Simulation summary

Calculations on GaV2O6 (space group #12) with HSE06 yield a theoretical band gap of 0.00 eV. With HSE06+D3(BJ), we obtain for RbAs4N3O6 (space group #191) (on the lattice of KAs4N3O6) a theoretical band gap of 4.21 eV. Calculations on C2H2N2S2 (space group #61) (at 4.5 GPa) with GW (G₀W₀@r2SCAN) (remark: doubtful: the cells may differ in a second way, such as a distortion that only some of them made, so their differences needn't come from the stated change) yield a theoretical band gap of 4.46 eV. With TM, we obtain for Ga3Co3MoTi (space group #115) a theoretical band gap of 0.00 eV. With evGW0@r2SCAN, we obtain for PbCaSn2O6 (space group P4/mmm) a theoretical band gap of 3.65 eV. Calculations on PtHf3 (space group #223) with HISS yield a theoretical band gap of 0.00 eV. Calculations on AlPt2Cr (space group #123) with LDA yield a theoretical band gap of 0.00 eV. Calculations on Ag2CuF4 (space group Cmce) (+0.5% biaxial strain in the (001) plane) with RS-DDH (remark: doubtful: the step to a band edge, which was taken from another method's bands, may not hold here) yield a theoretical band gap of 3.44 eV.